crystal  symmetry  method  remark  net magnetization [μB/atom]
Hf2NiGe2PS  P-3m1, trigonal  r2SCAN  -  0.00
NaZn13-type BaCu13  -  r2SCAN  -  0.00
ThMo6Te8  R-3, rhombohedral  r2SCAN  -  0.00
Ni2PtSe4  R-3m, rhombohedral  r2SCAN  -  0.00
Cs3Bi7O9Te3  P6_3cm, hexagonal  r2SCAN  -  0.00
K6TaNb5O18  Pm, monoclinic  r2SCAN  -  0.00
NaLu2AgO4  P-3m1  r2SCAN+rVV10  -  0.00
K3Co12Sn2As34  C2/m, monoclinic  r2SCAN  the magnetic order is undecided  0.01
ScTi2Ir3  C2/m  PBEsol  -  0.00
Hf5SnN8  C2/m, monoclinic  r2SCAN  -  0.00
Ag3Hg(AsO4)Te  P2_13, cubic  r2SCAN  -  0.00
LaZrGe2  P2_1/m, monoclinic  r2SCAN+rVV10  -  0.00
antiperovskite Ni3InC  -  r2SCAN  -  0.00
Bi2HgO4  P21/c  r2SCAN+D4  -  0.00
Sr2GaNbO6  I4/m, tetragonal  r2SCAN  -  0.00
V3O4  P1, triclinic  r2SCAN+U  -  0.00
AgTiF7  P2/c, monoclinic  r2SCAN+rVV10  -  0.00
ZrTa2C3  Immm, orthorhombic  r2SCAN+rVV10  -  0.00
SrTe2O7  P2_12_12_1, orthorhombic  r2SCAN  -  0.00
BaCuInS3  Cmcm, orthorhombic  r2SCAN+rVV10  -  0.00
ZrGa2  Imma, orthorhombic  r2SCAN  -  0.00
V2O5  P4/n  r2SCAN  -  0.00
InAl(PO4)2  C2/m, monoclinic  PBE0  -  0.00
LiSbO2  C2/c, monoclinic  r2SCAN  -  0.00
α-Mg2P2O7  P21/c  r2SCAN  -  0.00
Sr6HfO8  Fm-3m, cubic  SCAN  -  0.00
CaY2Be2P4ON10  Pc, monoclinic  r2SCAN  -  0.00
Fe3C-type Pt3Si  -  r2SCAN  -  0.00
Ag3Sn5P6  I-43m, cubic  r2SCAN  -  0.00
ScNiB4  I4/mmm, tetragonal  r2SCAN  -  0.00
Mg12Hf11CrB47C  Cm, monoclinic  r2SCAN  -  0.00
Mg3ZrSn4I18  P3, trigonal  HSE06  -  0.00